Relaxed structures from a DFT study of a recoiling Si atom in Si2N2O; sinoite structure, axes c < b < a, bonded to 3 N and 1 O, 200-atom cell at 0 K, 12° from pointing at a bonded neighbour, on a line that passes 0.2 Å from the Si atom 4.8 Å ahead

They can include metastable forms, forms that only their symmetry keeps from distorting, and reference structures, such as a clean host or a free molecule. Many lattices were held, and may come from another functional. Learned potentials proposed many of the starting structures, and made any amorphous part.

A supercell after a recoil (80 N, 40 O and 80 Si atoms), relaxed in r2SCAN:
200
Lattice="8.8825 -5.4931 9.7056 -13.3237 2.7465 4.8528 0 -10.9861 -9.7056" pbc="T T T"
O -0.036 -9.777 -7.394
Si -1.605 -10.161 -7.197
N -1.988 -10.334 -5.524
N 1.952 -10.3 -5.5
N -2.486 -7.592 -5.52
N -6.409 -7.545 -5.479
O 0.003 -12.129 -4.997
O 0.027 -6.693 -5.044
O -4.463 -9.362 -4.915
Si -1.58 -11.828 -4.757
Si -1.54 -6.363 -4.77
Si 1.578 -11.806 -4.735
Si -2.875 -9.08 -4.745
Si -6.034 -9.037 -4.693
N -1.947 -11.684 -3.079
N 1.955 -11.662 -3.065
N -11.49 -8.927 -3.066
N -2.475 -8.932 -3.082
N 2.539 -8.924 -3.075
N -10.851 -6.178 -3.072
N -1.856 -6.197 -3.085
N -6.914 -6.09 -3.059
N -6.425 -8.782 -3.03
O -9.002 -9.782 -2.76
O -4.367 -7.044 -2.676
O 4.462 -12.568 -2.582
O 0.009 -9.829 -2.578
O 0.03 -4.292 -2.54
Si 2.895 -12.896 -2.305
Si -1.561 -10.176 -2.326
Si 1.583 -10.153 -2.319
Si -11.795 -7.401 -2.312
Si -2.816 -7.415 -2.344
Si -5.924 -7.266 -2.305
Si -1.538 -4.673 -2.329
Si -7.343 -4.588 -2.318
Si -7.54 -9.68 -2.139
N -6.884 -10.923 -1.217
N 6.391 -13.078 -0.725
N -1.958 -10.317 -0.655
N -2.503 -7.567 -0.66
N -1.939 -4.827 -0.661
N -2.515 -2.084 -0.678
N 2.517 -13.035 -0.623
N 1.908 -10.3 -0.636
N 2.509 -7.564 -0.645
N -6.157 -7.271 -0.599
N -10.781 -4.806 -0.645
N 2.006 -4.822 -0.645
N -7.041 -4.678 -0.63
N -7.353 -9.574 -0.461
O 4.415 -14.911 -0.168
O -0.019 -12.178 -0.168
O -4.489 -9.39 -0.197
O 4.417 -9.439 -0.17
O -8.839 -6.673 -0.187
O 0.013 -6.646 -0.166
O -4.459 -3.938 -0.18
O -0.014 -1.174 -0.211
Si 2.856 -14.553 0.138
Si 5.993 -14.569 0.05
Si -1.59 -11.831 0.095
Si 1.548 -11.815 0.112
Si -2.901 -9.077 0.085
Si 2.859 -9.075 0.112
Si -10.414 -6.326 0.097
Si -1.563 -6.332 0.097
Si 1.585 -6.322 0.107
Si -7.298 -6.207 0.112
Si -11.739 -3.579 0.101
Si -2.886 -3.592 0.08
Si -6.009 -3.521 0.107
Si -1.585 -0.833 0.056
Si -5.96 -8.807 0.164
N -6.904 -11.661 1.623
N 6.342 -14.429 1.737
N 6.941 -11.703 1.747
N -1.929 -0.69 1.74
N 2.514 -14.427 1.829
N -1.934 -11.673 1.774
N 1.902 -11.667 1.793
N -2.559 -8.93 1.769
N 2.507 -8.921 1.79
N -6.294 -8.849 1.838
N -1.926 -6.193 1.769
N 1.928 -6.18 1.788
N -6.968 -6.133 1.794
N -11.399 -3.431 1.781
N -6.361 -3.409 1.785
N -2.531 -3.443 1.761
N 2.465 -3.439 1.801
N -10.777 -0.684 1.785
N -6.95 -0.674 1.818
O -0.023 -4.324 2.238
O -4.432 -12.574 2.264
O 4.427 -12.544 2.314
O -0.024 -9.782 2.275
O 4.449 -7.054 2.287
O -4.437 -6.973 2.304
O -8.889 -4.261 2.29
O -4.432 -1.54 2.285
Si -7.275 -10.153 2.431
Si -2.865 -12.914 2.527
Si 5.999 -12.921 2.515
Si -1.592 -10.153 2.523
Si 1.545 -10.143 2.536
Si -2.884 -7.405 2.528
Si 2.879 -7.405 2.54
Si -10.448 -4.658 2.534
Si -1.584 -4.674 2.514
Si 1.531 -4.676 2.54
Si -7.324 -4.628 2.538
Si -11.723 -1.911 2.542
Si -5.995 -1.909 2.547
Si -2.866 -1.922 2.511
Si 2.854 -12.895 2.554
Si -6.001 -7.338 2.577
Si -7.288 0.809 2.63
N -2.5 -13.064 4.203
N 6.933 -10.365 4.184
N -1.95 -10.31 4.199
N 1.902 -10.277 4.213
N 6.382 -7.664 4.184
N -2.512 -7.567 4.199
N -6.375 -7.548 4.229
N 2.52 -7.536 4.217
N -6.967 -4.834 4.2
N -1.91 -4.824 4.197
N 1.854 -4.799 4.221
N -6.343 -2.113 4.207
N -2.492 -2.087 4.186
N 2.511 -2.063 4.209
N -10.804 0.662 4.233
N -6.903 0.629 4.33
O -4.419 -3.982 4.643
O 4.414 -9.464 4.714
O -4.45 -9.42 4.676
O -0.006 -6.715 4.725
O -0.009 -12.139 4.761
O 4.361 -4.052 4.75
Si -6.024 -9.094 4.92
Si 5.994 -9.146 4.947
Si -5.982 -3.64 4.93
Si -2.866 -3.598 4.94
O -8.808 -1.181 4.924
Si -11.776 1.903 4.947
Si -1.588 -11.816 4.963
Si 1.56 -11.782 4.981
Si -2.888 -9.074 4.952
Si 2.86 -9.054 4.967
Si -7.344 -6.341 4.958
Si -1.571 -6.339 4.956
Si 1.553 -6.322 4.975
Si 2.827 -3.59 4.974
Si -10.402 -0.843 5.002
Si -7.191 -0.93 5.14
N 6.378 -8.959 6.616
N -2.537 -8.925 6.632
N 2.491 -8.866 6.64
N -6.995 -6.222 6.628
N -1.952 -6.177 6.628
N 6.962 -6.204 6.577
N 1.933 -6.144 6.647
N -6.333 -3.517 6.596
N -2.543 -3.437 6.625
N 2.48 -3.407 6.649
O -0.028 -9.815 7.067
O -4.463 -7.066 7.138
O 4.457 -7.059 7.095
O -0.02 -4.311 7.114
O -4.487 -1.548 7.077
Si 6.02 -7.429 7.347
Si -6.076 -1.92 7.252
Si -1.589 -10.157 7.375
Si -6.031 -7.444 7.363
Si -2.892 -7.408 7.386
Si 2.888 -7.364 7.392
Si -7.311 -4.703 7.374
Si -1.585 -4.663 7.377
Si 1.546 -4.639 7.404
Si -2.922 -1.918 7.37
Si -10.549 0.826 7.373
N -6.448 -2.272 8.935
N 6.913 -4.824 8.986
N -2.507 -7.553 9.06
N 2.563 -7.484 9.079
N -1.902 -4.813 9.06
N 1.889 -4.775 9.088
N -2.549 -2.073 9.052
O -4.415 -4.01 9.546
O 0.018 -6.695 9.559
Si -7.366 -1.041 9.68
Si -1.549 -6.329 9.81
Si 1.572 -6.295 9.84
Si -5.994 -3.691 9.755
Si -2.864 -3.599 9.81
N -2.483 -3.441 11.485
O 0.03 -4.309 12.089
Si -6.013 -1.923 12.158
Si -1.546 -4.668 12.263
